Task: estimate the DFT-r2SCAN result for a molybdenum substitutional on zirconium in orthorhombic perovskite lead zirconate (Pbam).
Answer: Bader charge on Mo for defect charge state q = +2 2.86 e, Bader charge on Mo for defect charge state q = +1 2.61 e, Bader charge on Mo for defect charge state q = 0 2.31 e and Bader charge on Mo for defect charge state q = -1 1.95 e

Q: What does DFT-r2SCAN give for Mo on Ga's site in luzonite Ga3AlAs4 (P-43m) (an ordered alloy) (remark: this charge state isn't settled)?
A: The Bader charge on Mo for defect charge state q = 0 is 0.83 e.